Calculated properties

| crystal | system | functional | remark | result |
|---|---|---|---|---|
| an isolated pair of neutral Br and Tl atoms | lowest electronic state found, head-on collision, by centre-of-mass energy | scalar-relativistic Hartree-Fock | not checked against measurements; lacks spin-orbit coupling, which matters here | distance of closest approach (at 1 eV) 2.017 Å; distance of closest approach (at 3 eV) 1.926 Å; distance of closest approach (at 10 eV) 1.738 Å; distance of closest approach (at 30 eV) 1.498 Å; distance of closest approach (at 100 eV) 1.208 Å |
| reaction CoCp(CO)2* + O* → Co(cyclo[CCHCHCHCH])(CO)2* + OH* on Co(0001) | - | r²SCAN+rVV10//rev-vdW-DF2 | the same calculation in rev-vdW-DF2 missed its lab check; its magnetic state may differ from rev-vdW-DF2's | activation barrier from the separately adsorbed reactants 1.07 eV |